aqueous [Hg(C$_3$H$_4$N$_2$)$_2$(H$_2$O)$_2$]²⁺ ion, roughly seesaw, singlet, ligand bound by 2 ring N, protonated at ring N ×2; ligand, in any protonation state: imidazole by ωB97M-V/SMD//B3LYP-D4 with no outer waters -> partial charge on Hg from IAO population analysis 1.37 e, mean intrinsic atomic orbital charge per imidazole ligand 0.30 e, mean net charge per inner-sphere water molecule in the intrinsic atomic orbital basis 0.02 e, most positive IAO partial charge among the hydrogen atoms 0.424 e